DFT results

SevenNet-l3i5+D3(BJ) (machine-learned potential) predicts that Si substituting for P (site 2 of 3) in Ga4NP3 (R3m) (1 in 12) has a substitution energy of 1.44 eV.